Simulation summary

Crystal & Symmetry & Functional & Excess of the least direct gap over the band gap with spin-orbit coupling in HSE06 [eV] \\
\hline
ThTe2Se & P21/m & HSE06 with spin-orbit coupling & 0.11 \\